First-principles data

the reaction Mo((CH3)3CN)2(NH3)* → Mo((CH3)3CN)2(NH2)* + H* on Mo/N-terminated β-Mo2N(001) by RPBE//rev-vdW-DF2 (remark: this method puts whole depositions too far uphill; the program warned about an electronic state) -> reaction energy (each species adsorbed separately) -0.44 eV
hafnium diboride (P6/mmm), Os dopant on a Hf site, rich limits set by the pure elements or spontaneous vacancies, ignoring other compounds by RPBE on r²SCAN geometries (remark: not checked against measurements; may not be converged with the cell's size) -> solution energy (Hf-rich, Os from bulk Os) 5.08 eV, solution energy (B-rich, Os from bulk Os) 2.14 eV
cobalt aluminide (Pm-3m), under a constant hydrostatic pressure of 4 GPa, in tension along [100], other stresses relaxed, stress and strain counted from the hydrostatic state by r2SCAN meta-GGA (remark: run without spin, though a magnetic state lies lower at the highest stress; past the first instability in r2SCAN) -> distance between the Co-Co neighbours that the load stretches most (at 57.5% tensile strain) 4.413 Å, distance between the Co-Co neighbours that the load stretches most (at 60% tensile strain) 4.483 Å, distance between the Co-Co neighbours that the load stretches most (at 62.5% tensile strain) 4.553 Å, distance between the Co-Co neighbours that the load stretches most (at 65% tensile strain) 4.623 Å, distance between the Co-Co neighbours that the load stretches most (at 67.5% tensile strain) 4.693 Å, distance between the Co-Co neighbours that the load stretches most (at 70% tensile strain) 4.763 Å
alpha-quartz germanium oxide (P3121), defect pair of a F dopant on an O site and a vacancy on the Ge sublattice, charge -3, atom: Ge with 1 F at 1.72 Å and 3 O at 1.74 to 1.75 Å, 1.7 Å from the defect by HSE06 ΔSCF on r²SCAN geometries (remark: such values missed their lab check; an unsure alignment) -> core-level Ge 2p binding-energy shift (relative to the perfect crystal) -0.85 eV
amorphous In-Ga-O with In:Ga = 1:2, 12 O atoms (those within 4 Å of the defect) at an O vacancy (charge +2; the missing O was bonded to 3 Ga; nearest metals Ga at 1.8 Å, Ga at 2.1 Å, Ga at 2.8 Å, In at 3.1 Å and Ga at 3.5 Å) by r2SCAN meta-GGA (remark: not checked against measurements; a learned potential made the glass; without the cell's charged background, about 0.2 eV higher per unit of positive charge) -> mean initial-state O 1s binding-energy shift (relative to the same atoms without the defect) 0.14 eV
single H atom adsorbed on monolayer 1T-PtS2 by r²SCAN+rVV10 -> distance to the nearest S atom (at the easiest hop's saddle) 1.71 Å, height above the clean surface's outermost atom (at the easiest hop's saddle) 0.70 Å, Bader charge (at the easiest hop's saddle) 0.13 e, magnitude of its Hirshfeld spin moment (at the easiest hop's saddle) 0.07 μB
cadmium telluride (F-43m), Al_Cd substitutional defect at a 30° Shockley partial with Cd core, Burgers vector 1/6⟨112⟩, line along ⟨110⟩, glide plane (111), core structure: glide set, unreconstructed, one defect per 18.5 Å of line by HSE06 on r²SCAN geometries (remark: not checked against measurements; includes the potential of a charged line, which depends on the cell) -> transition level above the bulk valence band (+1/-1, at the core) 1.00 eV
tetragonal rutile stannic oxide, defect pair of a Ga dopant on a Sn site and an In dopant on a Sn site, in its lowest form at each charge by r2SCAN meta-GGA (remark: the pair may not be bound; not checked against measurements) -> lowest principal value of the elastic dipole (positive if it expands the crystal) (charge -2, Fermi level at the valence band top) -0.3 eV, middle principal value of the elastic dipole (positive if it expands the crystal) (charge -2, Fermi level at the valence band top) 0.1 eV, highest principal value of the elastic dipole (positive if it expands the crystal) (charge -2, Fermi level at the valence band top) 3.1 eV
aqueous cleavage of the Si-O bond of Si(OH)3-OC(O)CH3 (a cluster model of deposited SiO2) by water, 3 further explicit waters, in pure water, associative path by ωB97M-V/SMD//B3LYP-D4 (remark: this method missed its lab check) -> Gibbs energy of the reactant complex relative to the separated reactants (25 °C) 8.7 kJ/mol, Gibbs energy of the first transition state relative to the separated reactants (Si-O forms, 25 °C) 38.1 kJ/mol, Gibbs energy of the intermediate relative to the separated reactants (adduct, 25 °C) 28.5 kJ/mol, Gibbs energy of the product complex relative to the separated reactants (25 °C) -7.3 kJ/mol
rhodium silicide (P213), B20 structure, in tension along [110], other stresses relaxed by RPBE (remark: the same calculation in r2SCAN missed its lab check; the crystal gives way abruptly) -> ideal tensile strength (first peak of the true stress) 13.3 GPa
beta-silicon nitride, defect pair of a Ge dopant on a Si site and a P dopant on a Si site, net spin 0 μB at charge -1 and 1 μB at charge -2, in a metastable form at charge -2 by r2SCAN meta-GGA (remark: it has rearranged away from the named sites; one charge is never the lowest (negative U); this method missed its lab check) -> transition level above valence band (-1/-2) 4.69 eV, transition level below conduction band (-1/-2) 0.30 eV
reaction Ru(acac)2(CO)2* → Ru(acac)2(CO)* + CO* on Al-terminated RuAl(100) precovered with 1.9 CH3CH(CH2)CH3 per nm², 1.61 nm² cell, acac: acetylacetonate by r²SCAN+rVV10//rev-vdW-DF2 (remark: the same calculation in rev-vdW-DF2 missed its lab check on clean surfaces' barriers; it binds differently on the clean surface) -> energy of the transition state less that on the clean surface, both relative to the gas -1.57 eV
an O vacancy with added S near the interface of amorphous SiO2 on amorphous InGaZnO4, 0.3 Å into the amorphous SiO2 from interface 1 by TASK (remark: one site in one model; includes a wider rearrangement of the stack; its depth differs with its charge; the same calculation in HSE06 missed its lab check) -> transition level above valence band of amorphous InGaZnO4 (+2/0) 0.51 eV
outward diffusion of O at the Si/Ti-terminated TiSi(210) surface, axes b < c < a, 1.0 O atoms/nm², from its most stable site up to 2.15 Å deep to that on the surface by rev-vdW-DF2 (remark: not checked against measurements; a host atom moved far off its site) -> overall barrier (without zero-point energy) 0.66 eV, zero-point correction to the barrier 0 eV, rate prefactor (300 °C) 5e+12 s⁻¹
decomposition of surface-bound CH3CH2I to surface-bound CH3CHI and H on Ru(0001) with 2.9 coadsorbed PF3 per nm², 1.02 nm² cell by r²SCAN+rVV10//rev-vdW-DF2 (remark: not checked against measurements; an adsorbed state may be short-lived) -> reaction energy (each species adsorbed separately) 1.58 eV
amorphous GeSe network, reaction Ge-Ge + H2O → Ge-OH + H-Ge of one molecule with one Ge-Ge bond, at one 2.59 Å bond picked for a low transition state and for a low product, with the attacked Ge bonded to 2 Se and 1 Ge, and the leaving Ge to 3 Se and 1 Ge at angles of 107°, 116° and 122° to the bond by r²SCAN on r²SCAN+rVV10 geometries (remark: barely checked against measurements; a learned potential made the glass; probably about 0.2 eV too low, to judge by coupled cluster on molecules; the highest of 2 saddles) -> transition-state energy (relative to the free gas and the empty glass) 0.61 eV, activation barrier (from the molecule's lowest state beside the bond) 0.49 eV
subsurface interstitial H under the Si-terminated hexagonal MoSi2(10-11) surface, the most weakly bound atom of an adsorbed layer of 9.8 H atoms/nm² (7 per cell), with the others left on the surface, most stable site up to 2.15 Å deep by rev-vdW-DF2 -> largest displacement of a host atom (in the cell, from all its H atoms together) 0.41 Å, strain energy of the host lattice (in the cell, from all its H atoms together) 1.33 eV
the aqueous oxidation of the Ge-Si bond of Ge(OH)3-SiH3 (a cluster model of SiGe) by H2O2 with F⁻, 3 further explicit waters, etchant at 1 mol/L, its parts already together, an alternative to the lowest path found, multistep oxidation by LC-ωPBE-D3(BJ)/SMD//B3LYP-D4 (remark: this method missed its lab check; ωB97M-V's barriers for Ge and SiGe are far above those from measured etch rates) -> Gibbs energy barrier at 25 °C (largest rise from the reactants or any minimum reached first) 101.4 kJ/mol
gaseous ZrCl(OEt), name: chloro(ethoxo)zirconium by G0W0@ωB97X-D3(BJ)//ωB97X-D3(BJ) (remark: not checked against measurements; a ground state's spin is unsure) -> binding energy of occupied level 13 (counted from the highest, with levels of like energy grouped) 30.2 eV, binding energy of occupied level 14 (counted from the highest, with levels of like energy grouped) 36.1 eV, binding energy of occupied level 15 (counted from the highest, with levels of like energy grouped) 37.3 eV
elementary step SiH2Cl2* → SiHCl2* + H* on the Ni/Si-terminated NiSi(111) surface precovered by 0.6 iPr-dad nm⁻², 1.54 nm² cell, iPr-dad: 1,4-diisopropyl-1,4-diazabutadiene by harmonic transition-state theory on rev-vdW-DF2 (remark: this method missed its lab check on clean surfaces' barriers) -> log10 of the forward rate constant in s⁻¹ (200 °C) 8.4, log10 of the forward rate constant in s⁻¹ (300 °C) 8.9, log10 of the forward rate constant in s⁻¹ (400 °C) 9.3, log10 of the backward rate constant in s⁻¹ (300 °C, per site at unit coverages) -2.3, log10 of the reaction probability per collision from the gas (300 °C, if the layer doesn't block it) -2.9
IrO2 (P42/mnm), cleavage on the (110) plane, rutile-type structure, cut between atomic planes 0.74 Å apart, with O outermost on both sides by RPBE on rescaled r²SCAN geometries (remark: not checked against measurements; may be of another magnetic state) -> relaxed work of separation (both faces together, in the 1×1 cell) 2.43 J/m², rigid work of separation (both faces together, unrelaxed) 2.62 J/m², peak traction (in rigid separation, estimated at r2SCAN's peak opening) 26.3 GPa
free-standing β-Ga2O3 (100) slab (C2/m phase) with 6 cation layers, indexed on a 12.2 × 3.0 × 5.8 Å cell, 2×1 cell, bare, doped with 1 Si for Ga and 1 N for O per 35 Å² cell, dopants in the middle layers by r²SCAN+rVV10 (remark: not checked against measurements) -> mean effective coordination number of Si 4.0, mean bond length of Si 1.691 Å, mean Bader charge of Si 3.17 e, mean number of cations bound to N 4, mean bond length of N 1.950 Å, mean Bader charge of N -1.89 e
zinc(II) oxide, defect pair of a N dopant on an O site and a vacancy on the Zn sublattice, net spin 2 μB at charge -1 and 1 μB at charge -2 by r2SCAN meta-GGA (remark: one charge is never the lowest (negative U); such energies were too low in their lab check) -> vertical emission energy if radiative (electron capture at charge -1) 0.14 eV, vertical photoionization energy (electron release from charge -2) 0.85 eV, vertical emission energy if radiative (hole capture at charge -2) 0.41 eV, vertical photoionization energy (hole release from charge -1) 1.12 eV
the reaction Al(CH3CH(CH2)CH3)3* → Al(CH3CH(CH2)CH3)2* + CH3CH(CH2)CH3* on Al-terminated θ-CuAl2(001) precovered with 2.7 (Cp) per nm², 1.83 nm² cell by rev-vdW-DF2 (remark: this method missed its lab check on clean surfaces' barriers; the barrier may be too high, as the path starts above the reactants' lowest state; a lower path, on which other bonds change too, may exist) -> activation barrier from the adsorbed reactant 1.63 eV, energy of the transition state relative to the gas-phase reactant 0.41 eV